Calculated properties

amorphous SiO₂ with a surface OH concentration of 4.1 × 10¹⁴ cm⁻², etch step (*O)3SiF + CH3F(g) → (*O)2SiF2 + *OCH3 (CH3F breaking the Si-O back bond), at the Si that starts bonded to F at 1.58, O at 1.60, O at 1.61 and O at 1.63 Å, whose 1.63 Å bond breaks, 1.45 nm² cell
functional: r2SCAN+rVV10
remark: one patch of a glass that a learned potential made; one site of one small amorphous model; the reference surface relaxed to a lower form; the surface is metastable, as it has a lower form
bond length d_Si–F in the product for the bond formed in the reaction: 1.57 angstrom
bond length d_O–C in the product for the bond formed in the reaction: 1.43 angstrom